Computed values

Formula	Space group	Functional	Result
FeS	P2/c	r²SCAN	energy above competing phases 31 meV/atom; states at Fermi level 0.13 per eV per atom
Pt8ReO32PS6	P-4	HSE06	computed band gap 1.17 eV